Simulation summary

Calculations on cadmium on the gallium site in rhombohedral perovskite LaGaO3 (1 in 6) with r2SCAN+D3(BJ)-ATM yield a net spin moment of the cell of 1 μB and a largest spin moment on one atom of 0.132 μB.